{"formula": "monoclinic InGaZnO4", "sg": "P2/m", "case": "Al_Zn–O_i center, Ga and Zn ordered in rows, charge 0, spin 1/2, about C1 symmetry, nucleus: Zn with 5 O at 2.00 to 2.22 Å, 2.38 Å from the atom with the most spin", "xc": "HSE", "remark": "this charge is never the stable one; the isotropic part lacks core polarization", "principal ⁶⁷Zn hyperfine value (smallest in size) [MHz]": -4.85, "principal ⁶⁷Zn hyperfine value (middle in size) [MHz]": -8.63, "principal ⁶⁷Zn hyperfine value (largest in size) [MHz]": -10.1}
{"formula": "zincite (ZnO)", "case": "N_O defect, charge +1, spin 1, about C1 symmetry, nucleus: Zn with 3 O at 1.93 to 1.96 Å and 1 N at 2.01 Å, 2.01 Å from the atom with the most spin, mean of 2 alike", "xc": "HSE", "remark": "this charge is never the stable one; the isotropic part lacks core polarization", "principal ⁶⁷Zn hyperfine value (smallest in size) [MHz]": -13.4, "principal ⁶⁷Zn hyperfine value (middle in size) [MHz]": -19.5, "principal ⁶⁷Zn hyperfine value (largest in size) [MHz]": -21.4}